{"formula": "RbGaCl3", "sg": "C2/m", "xc": "r²SCAN", "atomic volume [Å^3/atom]": 32}
{"formula": "Al3GaN3P", "sg": "No. 38", "xc": "PET-OMat-S+D3(BJ) (machine-learned potential)", "enthalpy of formation [eV per atom]": -0.9}
{"formula": "Hg2PbS4Zn", "sg": "No. 160", "xc": "GGA-PBEsol", "enthalpy of formation [eV per atom]": -0.3}
{"formula": "NiRhSi2", "sg": "No. 99", "xc": "SevenNet-l3i5 (machine-learned potential)", "remark": "doubtful: it relaxed to a cell whose proportions differ from the given one's by over 8%", "lowest q = 0 optical phonon frequency ν_opt (minus sign if imaginary) [cm⁻¹]": 149.4}
{"formula": "FH4Li5", "sg": "No. 166", "xc": "HSE", "computed minimum direct band gap [eV]": 4.716}
{"formula": "As2BaHf", "sg": "No. 194", "xc": "optB88-vdW", "lowest q = 0 optical phonon frequency ν_opt (minus sign if imaginary) [cm⁻¹]": 42.05}
{"formula": "AgCuN2O2Sn2", "sg": "No. 6", "case": "on the lattice of CuAgGe2N2O2", "xc": "PBEsol+D3(BJ)", "N(E) within ~0.2 eV of EF [states/eV per atom]": 0.083}
{"formula": "AlCdLaY", "sg": "No. 216", "xc": "GGA-PBEsol", "Debye temperature from elastic constants [K]": 254.7}